Computed values

| Crystal | Space group | Case | Functional | Result |
|---|---|---|---|---|
| Ta2SiO7 | C2 | (20-1) surface plane | band alignment in G0W0 (on r2SCAN's bands) | quasiparticle ionisation energy (IE) from G_0W_0 8.65 eV; G0W0 electron affinity of the most stable surface 3.58 eV |
| ZrNF | P21/c | (100) surface | band alignment in G0W0 (on r2SCAN's bands) | quasiparticle ionisation energy (IE) from G_0W_0 6.49 eV; G0W0 electron affinity of the most stable surface 2.98 eV |
| ordered BeTe0.25Se0.75 | R3m | (11-20) surface plane | band alignment in G0W0 (on r2SCAN's bands) | quasiparticle ionisation energy (IE) from G_0W_0 6.05 eV |
| Sc2O2S | P63/mmc | (0001) surface plane | band alignment in G0W0 (on r2SCAN's bands) | quasiparticle ionisation energy (IE) from G_0W_0 6.43 eV; G0W0 electron affinity of the most stable surface 2.55 eV |